DFT results

Q: What does rev-vdW-DF2 give for TlPb2F5 (I4/mmm) (on the lattice of CsPb2F5)?
A: The mean distance to the nearest neighbour is 2.441 Å and the mean distance from the Tl site to its 12 nearest neighbours is 3.130 Å.

Task: estimate the r²SCAN result for WHf2VO8 (P2/m) (with the lattice vectors of WTi2VO8).
Answer: mean distance to the nearest neighbour 1.945 Å and mean distance from the Hf site to its 6 nearest neighbours 2.024 Å

Q: What does HSE give for Li4Pb2S5O (Cm) (on the lattice of Li4Ge2S5O)?
A: The mean distance to the nearest neighbour is 2.162 Å and the mean distance from the Pb site to its 4 nearest neighbours is 2.361 Å.

Q: What does r²SCAN give for Al4P3Sb (P-4m2) (on the lattice of Al4As3Sb)?
A: The mean distance to the nearest neighbour is 2.490 Å and the mean distance from the P site to its 4 nearest neighbours is 2.466 Å.